We ran r2SCAN on In2Li3 (#166) and found that its r2SCAN plasma frequency is 5.49 eV, its electrical resistivity of a square nanowire 8 nm wide at 300 K (r2SCAN) is 27.5 uOhm cm, its electron-phonon resistivity at 77 K in the Ziman approximation is 1.89 uOhm cm, its Drude mean free time of electrons at 300 K from the r2SCAN functional is 13.9 fs, its temperature coefficient of resistivity (TCR) due to electron-phonon scattering at 300 K, calculated with r2SCAN is 0.371 % per K and its resistivity anisotropy ρ_max/ρ_min (r2SCAN) is 1.55. When PdS3Si (#12) is calculated with r2SCAN with the gap of HSE06, with independent particles, the film k at 365 nm is 0.25 and the film refractive index at 365 nm is 3.14.